compound & case & functional & remark & core-level O 1s binding-energy shift (relative to the same atom without the defect) [eV] & initial-state part of the O 1s shift (relative to the same atom without the defect) [eV] & final-state (screening) part of the O 1s shift (relative to the same atom without the defect) [eV] \\
\hline
SiO2 on Si(001) (model 3) & O atom (bonded to 2 Si at 1.62 to 1.65 Å with an angle of 134°; 3.0 Å from the defect's centre; 1.3 Å into the amorphous SiO2 from the interface) at a Si dangling bond (backed by three Si, a centre of the Pb family) with B in place of the Si (charge 0; 1.2 Å into the Si from the interface) in a stack & PBEsol ΔSCF on HSE06 geometries & atoms' shifts narrowly missed their lab check; one small model of the interface & -0.05 & -0.06 & 0.01 \\